Computed values

| Formula | Space group | Case | Theory | Volume per atom [Å³/atom] |
|---|---|---|---|---|
| Se<sub>8</sub>Ta<sub>3</sub>W | P-6m2 | - | rev-vdW-DF2 | 21.8 |
| Hf<sub>2</sub>NbSe<sub>3</sub>Te<sub>3</sub> | P3m1 | +1% biaxial strain in the (0001) plane | rev-vdW-DF2 | 26.4 |
| AgAu<sub>2</sub>In | Cmc2<sub>1</sub> | - | HISS+SOC | 18.5 |
| Bi<sub>2</sub>O<sub>2</sub>Te | I4/mmm | - | SCAN+rVV10 | 20.1 |